{"formula": "NbGeCSi (11-20) surface", "sg": "No. 156", "case": "3.7 Å thick film", "xc": "GGA-PBEsol", "surface formation energy [J m-2]": 1.39}
{"formula": "WMoTe4", "sg": "Pmn21", "case": "sheet, 2 layers", "xc": "PBE+D3(BJ)", "cleavage energy [J m-2]": 0.58}